{"formula": "CH₂C(O)CHC(CH₂)O* → CH₂C(O)CHC(CH)O* + H* on Ir(100)", "xc": "rev-vdW-DF2", "C-H bond length in the transition state (breaking bond) [Å]": 1.48, "imaginary frequency of the transition state (magnitude, rigid slab) [cm-1]": 770, "net adsorbate charge at the transition state from Bader analysis [e]": -0.89, "zero-point energy correction to the forward activation energy [eV]": -0.15}
{"formula": "reaction Rh(MeCp)* → Rh(cyclo[C(CH2)CHCHCHCH])* + H* on Rh(100)", "xc": "rev-vdW-DF2", "remark": "the barrier may be too low, as DFT didn't follow the whole path", "C-H bond length in the transition state (breaking bond) [Å]": 1.50, "imaginary frequency of the transition state (magnitude, rigid slab) [cm-1]": 931, "net adsorbate charge at the transition state from Bader analysis [e]": -0.17, "zero-point energy correction to the forward activation energy [eV]": -0.14}